Calculated properties

## trigonal CaZn2As2(10-11)/orthorhombic BaBr2(101)
r²SCAN+rVV10 results
ideal work of separation (W_sep): 0.41 J m-2
shortest nearest-neighbor distance across the interface: 2.81 angstrom
interfacial dipole shift: -0.17 eV

## Pnma Sn2S3(001) on R-3m GeSb2Te4(0001)
r²SCAN+rVV10 results
ideal work of separation (W_sep): 0.25 J m-2
shortest nearest-neighbor distance across the interface: 3.55 angstrom
interfacial dipole shift: 0.20 eV

## crystalline AuRu on amorphous HfO2 with 4.5 O/nm² between them
r²SCAN with HSE06 band edges results
remark: a learned potential made the glass; doubtful
hole barrier height: 2.352 eV

## Hg0.3125Mg0.6875S0.75Se0.1875Te0.0625/Hg0.1875Cd0.8125S0.6875Se0.3125, coherently strained to (001)-oriented InP
HSE06+SOC results
CBO (second layer − the first layer): -0.528 eV
VBO (first layer − the second layer): -0.209 eV
calculated band gap E_g of the first layer: 2.163 eV
calculated band gap E_g of the second layer: 1.426 eV